Calculated properties

We ran r2SCAN on Zr3Fe2 [P4/mmm] and found that its net spin moment is 0.00 μ_B/atom. When orthorhombic Sr2MgNpS5 [Cmc2_1] is calculated with r2SCAN, the net spin moment is 0.00 μ_B/atom.